{"formula": "ScBrCl4", "sg": "C2/c", "xc": "r2SCAN+rVV10", "bulk modulus [GPa]": 12}
{"formula": "PrB4C2", "sg": "I4/mmm, no. 139", "xc": "r²SCAN", "bulk modulus [GPa]": 229}
{"formula": "Sc3B2N3", "sg": "Cmmm", "xc": "r²SCAN", "bulk modulus [GPa]": 211}
{"formula": "tetragonal silicon disulfide", "sg": "I-42d, no. 122", "xc": "r2SCAN+rVV10", "bulk modulus [GPa]": 33}
{"formula": "ScHfAl3C4", "sg": "P63mc, no. 186", "xc": "r²SCAN", "bulk modulus [GPa]": 189}
{"formula": "ZrCuSiAs-type LaZnAsO", "xc": "r²SCAN", "bulk modulus [GPa]": 75}
{"formula": "ZnNiF6", "sg": "P312, no. 149", "xc": "r2SCAN+U", "bulk modulus [GPa]": 85}
{"formula": "MoGaB", "sg": "Cmcm", "xc": "r²SCAN", "bulk modulus [GPa]": 226}
{"formula": "LiScHf2N4", "sg": "I-4m2, no. 119", "xc": "r²SCAN", "bulk modulus [GPa]": 216}
{"formula": "Mg2TaN3", "sg": "C2/c, no. 15", "xc": "r²SCAN", "bulk modulus [GPa]": 159}
{"formula": "Cs3Ta3O6(BO3)2", "sg": "P31m, no. 157", "xc": "r²SCAN", "bulk modulus [GPa]": 117}
{"formula": "K3AgTe2", "sg": "Ibam, no. 72", "xc": "r2SCAN+rVV10", "bulk modulus [GPa]": 16}